{"compound": "Si(NH2)2(OH)-NHSiH3 + H3O⁺ acid hydrolysis reaction in water (Si–N cleavage, silicon nitride cluster model)", "system": "1 M etchant plus 4 more explicit water molecules, associative channel, second alternative to the lowest channel identified", "method": "PBE0-D3(BJ)/SMD//B3LYP-D4", "remark": "this method missed its lab check; ωB97M-V's Si-N barriers are far below those from measured etch rates", "Gibbs energy of activation at 25 °C taken as the largest increase from the reactants or any preceding minimum [kJ/mol]": 60.4}
{"compound": "gaseous SbFBr2", "system": "name: dibromofluoroantimony", "method": "binary-encounter-Bethe (BEB) theory on G0W0 levels//ωB97X-D3(BJ)", "remark": "this method missed its lab check", "peak electron-impact TICS [Å²]": 13.4}
{"compound": "HfO2/SiO2 on s-Si0.75Ge0.25(001) (pseudomorphic to Si)", "system": "O atom (bonded to 2 Si at 1.61 to 1.64 Å with an angle of 132°; 4.2 Å from the defect's centre; 0.8 Å into the amorphous SiO2 from the Si0.75Ge0.25/SiO2 interface at the channel's upper face) at a Si vacancy with added 2 H (charge -1; spin moment 1 μB; 2.5 Å into the Si0.75Ge0.25 from the Si0.75Ge0.25/SiO2 interface at the channel's upper face) in a stack", "method": "HSE06 ΔSCF", "remark": "atoms' shifts narrowly missed their lab check; one small model of the interface; the alloy is an ordered stand-in; the mean of any spin-split line", "O 1s XPS peak shift on the binding-energy scale, measured from the mean position inside the defect-free amorphous SiO2 covering the top of the channel [eV]": -0.75}
{"compound": "Si3N4/GaN stack with interfaces on the polar GaN faces", "system": "Si atom (bonded to 4 N at 1.72 to 1.94 Å; 0.0 Å from the defect's centre; 0.6 Å into the amorphous Si3N4 from the interface at the N face (000-1) of GaN) at a Si dangling bond (backed by three N) (charge +1; 0.6 Å into the amorphous Si3N4 from the interface at the N face (000-1) of GaN) in a stack", "method": "PBEsol ΔSCF on HSE06 geometries", "remark": "atoms' shifts narrowly missed their lab check; one small model of the interface; the frozen core made Si's shifts 12% too large in test molecules", "Si 2p XPS peak shift toward higher binding energy from the average position inside the amorphous Si3N4 before the defect is introduced [eV]": 0.71, "initial-state Si 2p CLS vs. the mean line of the defect-free a-Si3N4 interior [eV]": 0.91, "Si 2p binding energy shift arising from final-state effects, relative to the average line inside the amorphous Si3N4 in the absence of the defect [eV]": -0.20}
{"compound": "c-BP", "system": "titanium interstitial, charge state +1, 3 unpaired electrons, free-carrier scattering neglected, defect concentration 1 × 10²⁰ cm⁻³", "method": "HSE06 (partly with r2SCAN force constants) + T-matrix and Boltzmann transport", "remark": "the same calculation in r2SCAN missed its lab check on dopants that give free carriers; leaves out scattering by the defect's spin or reorientation", "mean phonon-defect scattering rate at 1.5 THz (force-constant perturbation only) [ns⁻¹]": 0.038, "mean phonon-defect scattering rate at 2 THz (force-constant perturbation only) [ns⁻¹]": 0.12, "mean phonon-defect scattering rate at 3 THz (force-constant perturbation only) [ns⁻¹]": 0.66, "mean phonon-defect scattering rate at 4 THz (force-constant perturbation only) [ns⁻¹]": 2.3, "mean phonon-defect scattering rate at 6 THz (force-constant perturbation only) [ns⁻¹]": 19, "mean phonon-defect scattering rate at 8 THz (force-constant perturbation only) [ns⁻¹]": 130}
{"compound": "gaseous Cu(dmae)2⁺", "system": "singlet, cation of: bis(2-dimethylaminoethoxo)copper", "method": "ωB97X-D3(BJ)", "net Hirshfeld charge on the Cu atom [e]": 0.68, "Hirshfeld charge on each 2-dimethylaminoethoxo ligand [e]": 0.16}
{"compound": "AsGa", "space_group": "F-43m", "system": "P substituting for Ga at the Ga core of a 30° Shockley partial, Burgers vector 1/6⟨112⟩, line along ⟨110⟩, glide plane (111), core structure: glide set, with its core atoms paired along the line, one defect per 16.0 Å of line", "method": "HSE06 on r2SCAN geometries", "remark": "the same calculation in r2SCAN missed its lab check in Si", "Eb to the dislocation (q = 0, Eb > 0 attractive) [eV]": 1.44}
{"compound": "aqueous Ga-As scission with HF as the etching species (Ga(OH)2(H2O)-AsH2 cluster for GaAs)", "system": "microsolvated by 2 extra waters, 1 mol/L etchant, metal binds the entering ligand first", "method": "ωB97M-V/SMD//B3LYP-D4", "remark": "this method missed its lab check; in ωB97M-V/SMD it lies below a neighboring minimum, so is no barrier from that side; includes the metal's uptake of water; the metal may hold too few waters", "free energy of the third transition state (Ga-As bond breaking) with respect to the isolated reactants at 25 °C [kJ/mol]": -6.2}
{"compound": "Ge_Si near the interface of SiO2 with the polar (0001) and (000-1) faces of 4H-SiC", "system": "1.1 Å into the amorphous SiO2 from interface 2, the C face, (000-1), of 4H-SiC against SiO2, at a site bonded to 1 C + 3 O", "method": "TASK", "remark": "one site in one model; shallow levels aren't counted", "stable charge state across the 4H-SiC band gap [e]": 0.00}
{"compound": "the reaction RuCl2(CO)3(g) + 5/2 AlH(CH3)2(g) → RuAl(s) + 5/4 Al(CH3)2Cl(g) + 1/4 AlCl3(g) + 3 CO(g) + 5/2 CH4(g)", "method": "r2SCAN+rVV10//rev-vdW-DF2", "remark": "this method missed its lab check, putting depositions too far uphill", "ZPE-uncorrected reaction energy (electronic energies only) [eV]": -4.36, "free energy of reaction, ΔGr, at 200 °C and a partial pressure of 1 bar for each gas [eV]": -6.05, "free energy of reaction, ΔGr, at 300 °C and a partial pressure of 1 bar for each gas [eV]": -6.42, "free energy of reaction, ΔGr, at 400 °C and a partial pressure of 1 bar for each gas [eV]": -6.78}
{"compound": "a-InGaZnO (In:Ga:Zn = 3:2:1)", "system": "In atom (bonded to 6 O; 3.17 Å from the defect) at an O vacancy (charge 0; the missing O was bonded to 2 In, 1 Ga and 1 Zn; nearest metals Zn at 1.5 Å, Ga at 1.7 Å, In at 2.2 Å, In at 2.7 Å and In at 3.2 Å)", "method": "r2SCAN meta-GGA", "remark": "such values missed their lab check, which had only other elements; a learned potential made the glass; the sign means little, as η is near 1", "¹¹⁵In C_Q [MHz]": 277, "EFG asymmetry parameter η": 0.91}
{"compound": "3C-SiC", "space_group": "F-43m", "system": "Ca on C's site, charge +2, Ca relaxed off the site, no free-carrier scattering, 1e20 defects/cm³", "method": "PBEsol (partly with r2SCAN force constants) + T-matrix and Boltzmann transport", "remark": "the same calculation in r2SCAN missed its lab check on dopants that give free carriers; from a small supercell, whose images affect the defect strongly", "mean phonon-defect scattering rate τ⁻¹ at 2 THz from the mass perturbation VM alone [ns⁻¹]": 0.080, "mean phonon-defect scattering rate τ⁻¹ at 3 THz from the mass perturbation VM alone [ns⁻¹]": 0.47, "mean phonon-defect scattering rate τ⁻¹ at 4 THz from the mass perturbation VM alone [ns⁻¹]": 1.9, "mean phonon-defect scattering rate τ⁻¹ at 6 THz from the mass perturbation VM alone [ns⁻¹]": 20, "mean phonon-defect scattering rate τ⁻¹ at 8 THz from the mass perturbation VM alone [ns⁻¹]": 62, "mean phonon-defect scattering rate τ⁻¹ at 12 THz from the mass perturbation VM alone [ns⁻¹]": 27}
{"compound": "N2H4* dissociation to NH2NH* + H* on CO/Ir(111) with 7.8 CO species/nm²", "system": "simulation cell of 1.03 nm² in the surface plane", "method": "RPBE//rev-vdW-DF2", "remark": "the layer rearranges into a higher form than its reference, and a lower one may exist; any barrier to entering the layer is left out", "energy of the activated complex relative to the reactant in the gas phase [eV]": 0.81}
{"compound": "near-interface Si vacancy in SiO2/Si(111)", "system": "8.0 Å into the Si from interface 1, at a site bonded to 4 Si", "method": "HSE06 hybrid DFT", "remark": "one site in one model; a metastable level; a nearby site is lower; a lower state of another sort isn't counted; this method missed its lab check", "ε(0/-1) − E_VBM, Si [eV]": 0.87, "thermodynamic transition level (0/-1), energy below the conduction band minimum of Si [eV]": 0.25, "(0/-1) charge transition level above the VBM of amorphous SiO2 [eV]": 4.37, "Ec − E(0/-1), amorphous SiO2 [eV]": 3.10, "ε(-1/-2) − E_VBM, Si [eV]": 0.83, "thermodynamic transition level (-1/-2), energy below the conduction band minimum of Si [eV]": 0.30}
{"compound": "bare Rh(111)", "system": "ordered monolayer of the carboxylic acid C3H6O2 (R-COOH → RCOO* + ½ H2, R = ethyl)", "method": "BEEF-vdW on rev-vdW-DF2 geometries", "remark": "not checked against measurements; a small difference, which magnifies errors", "reaction energy per additional molecule as coverage goes from 4.02 to 4.60 nm⁻² (negative if favourable) [eV]": -0.4, "reaction energy per additional molecule as coverage goes from 4.60 to 5.36 nm⁻² (negative if favourable) [eV]": 0.0}
{"compound": "pristine Ru(0001) slab", "system": "band of the umbrella of CH3 bonded to N (mixed with the antisymmetric deformation of CH3 bonded to N; 2 modes per cell) at the reacting site before the step NMe2* → NMe* + CH3* (earlier: NMe2 is adsorbed alone), lateral cell size 1.0 nm²", "method": "r2SCAN+rVV10", "remark": "such values missed their lab check in r2SCAN+rVV10", "minimum harmonic wavenumber among the band's modes [1/cm]": 1423, "ω_harm (highest mode of the band) [1/cm]": 1449}
{"compound": "shorted metal-ferroelectric-metal structure of Pca2_1 HfO2(111) with Ru(0001) as top and bottom electrodes", "system": "6 cation planes thick, hcp Ru strained to fit the film, abrupt single-domain model, polarization counted from cubic fluorite, with 1/2 H added for each outermost cation at its top interface, polarized toward the top interface", "method": "TASK on r2SCAN+rVV10 geometries", "remark": "the same calculation in HSE06 missed its lab check", "n-type SBH (polarization away from the interface) [eV]": 2.61, "Φn (P pointing toward the interface) [eV]": 2.74, "hole injection barrier at the electrode from which the polarization points away [eV]": 3.23, "hole SBH at the interface on the head side of the polarization vector [eV]": 3.10}
{"compound": "amorphous In-Ga-Zn oxide (In:Ga:Zn = 4:2:3)", "system": "11 O atoms (those within 4 Å of the defect) at interstitial H (charge -1; as H on metal; nearest metals Zn at 1.6 Å, In at 2.0 Å, Zn at 2.7 Å, Zn at 2.8 Å and Zn at 3.1 Å)", "method": "r2SCAN meta-GGA", "remark": "not checked against measurements; a learned potential made the glass; usually not the lowest form at this charge; includes a lasting rearrangement of the glass; without the cell's charged background, about 0.2 eV higher per unit of positive charge", "average initial-state O 1s core-level binding energy shift relative to the same atoms in the defect-free structure [eV]": -0.18}
{"compound": "MgO", "system": "nitrogen dopant on an oxygen site neighboring a lithium dopant on a magnesium site, lowest-energy configuration for each charge state", "method": "HSE06 hybrid DFT", "remark": "the supercell may bias an open shell's anisotropy; not checked against measurements", "(dE_f/dε_∥)_min over orientations, (001) biaxial strain, tension positive, q = -1, EF = E_VBM [meV/%]": -53, "(dE_f/dε_∥)_max over orientations, (001) biaxial strain, tension positive, q = -1, EF = E_VBM [meV/%]": -45, "rate of change of the formation energy with uniaxial-stress tensile strain along [110], q = -1, Fermi energy at the valence band edge, lowest value over orientations [meV/%]": -25, "strain coefficient of the formation energy (tension positive) for uniaxial loading along [110] with free lateral relaxation, most positive over orientations, charge -1, Fermi level at EV [meV/%]": -22}
{"compound": "reaction in which gaseous MoF5 and Al(N(CH3)2)3 swap ligands to produce gaseous Mo(N(CH3)2)F4 and Al(N(CH3)2)2F", "method": "PBE0-D3(BJ)//ωB97X-D3(BJ)", "remark": "not checked against measurements", "ΔrH(298 K) [kJ/mol]": -156.8}
{"compound": "amorphous indium zinc oxide with an atomic In:Zn ratio of 5:1", "system": "O atom (bonded to 4 In; 3.34 Å from the defect) at interstitial H (charge -1; as a hydroxyl; nearest metals Zn at 2.5 Å, In at 2.7 Å, In at 2.9 Å, In at 2.9 Å and In at 3.1 Å)", "method": "LAK on r2SCAN geometries", "remark": "such values missed their lab check; a learned potential made the glass; it may ionize in a larger cell; metals trap two of the electrons, and in HSE06 such forms are almost never as stable as charge +1; includes a lasting rearrangement of the glass", "¹⁷O quadrupole coupling constant (C_Q) [MHz]": 1.61}
{"compound": "non-crystalline HfO2 on top of a single WSe2 monolayer", "system": "O atom (bonded to 3 Hf at 2.00 to 2.20 Å; 1.1 Å from the defect's centre; 3.4 Å into the amorphous HfO2 from the interface) at an O vacancy (charge +2; 4.2 Å into the amorphous HfO2 from the interface) in a stack", "method": "HSE06 on HSE06+D3(BJ) geometries", "remark": "one small model of the interface; atoms move off their sites", "IAO atomic charge of oxygen in the electronic ground state [e]": -0.77}
{"compound": "As substituting for Si at the Σ9 (221)[1-10] symmetric tilt grain boundary in diamond-cubic Si", "system": "defect charge 0, 1 atom per 1.33 nm² of GB plane", "method": "HSE06 hybrid DFT", "remark": "not checked against measurements; a carrier is delocalized, so it depends on the cell's size", "minimum segregation energy over all sites, relative to a substitutional site in bulk Si (negative if bound) [eV]": -0.21}
{"compound": "product complex of the gas-phase protolysis Rh(MeCp)(chd) + N2H4 → Rh(NH2NH)(chd) + MeCpH", "system": "singlet; MeCpH: 1-methylcyclopentadiene, chd: 1,3-cyclohexadiene", "method": "ωB97X-D3(BJ)", "entropy relative to the separated reactants at 298 K and 1 bar [J/(mol K)]": -182.6, "Hirshfeld fragment charge (first reactant) [e]": 0.02}